First-principles data

## BaPb3F8 [Pm-3m, #221]
GGA-PBEsol results
low-frequency dielectric constant: 33.1

## Ge4TeSeS4 [P1, #1]
GGA-PBEsol results
low-frequency dielectric constant: 10.4